DFT results

At the PBEsol level, Co (#194) (in tension along [10-10], other stresses relaxed) shows a small-strain Young's modulus of 318 GPa.
At the r2SCAN level, Ge₃N₄ (#176) (β-Si3N4-type structure, in tension along [0001], other stresses relaxed) shows a small-strain Young's modulus of 390 GPa.
According to r2SCAN, TiB₂ (#191) (AlB2-type structure, in tension along [10-10], other stresses relaxed) has a small-strain Young's modulus of 652 GPa.